Within r²SCAN+rVV10, the reaction B-C + NH3 → B-NH2 + H-C of one molecule with one B-C bond in H-containing amorphous SiBCN (8 at.% H, simulated as Si₂₈B₂₄N₅₄C₈H₁₀) (at one 1.57 Å bond picked as typical, with the attacked B bonded to 2 N and 1 C, and the leaving C to 2 B and 2 Si at angles of 108°, 113° and 114° to the bond, with the molecule beside it, before it reacts) (remark: the glass is a bond-switching model) is found to have a r(B_attacked–C_leaving) of 1.67 angstrom, a separation between the B under attack and the incoming molecule's N of 1.58 angstrom, a N(molecule)–H(transferred) distance of 1.06 angstrom and a separation between the departing carbon and the hydrogen being transferred of 2.92 angstrom.